First-principles data

Calculations on ordered Cd0.5Zn0.5S (space group P3m1) ((10-10) in-plane biaxial strain of +1.2%) with PET-OMat-S (machine-learned potential) yield a strain energy per atom of 2.054 meV per atom and an average in-plane normal stress (+ tensile, − compressive) of 1.186 GPa.